Crystal & Space group & System & Method & Remark & Result & experiment \\
\hline
trigonal ordered ZrW$_{0.5}$Mo$_{0.5}$S$_{4}$ & #156 & - & vdW-DF-C09 & doubtful & DOS within ~0.4 eV of E$_{F}$ 0.163 states/eV per atom & - \\
2H-CuGaO$_{2}$ & #194 & - & DFT (PBEsol) & - & volumetric mass density 6.295 g/cm3; mean nearest-neighbour (NN) spacing 1.880 Å; unit cell dimension a 2.969 Å; cell length c 11.42 Å; avg. NN distance at the Ga site (6 neighbors) 1.991 Å & CuGaO2 (R-3m): density = 6.034 g/cm³ (X-ray) \\
trigonal CCr$_{2}$Mo$_{2}$N$_{3}$ & #164 & - & DFT (r2SCAN) & - & DOS within ~0.4 eV of E$_{F}$ 0.482 states/eV per atom & - \\
In3GaSe4 & P3m1 & +0.5% uniaxial strain along [0001] & PBE+D3 & - & electron effective mass 0.08 m₀ & - \\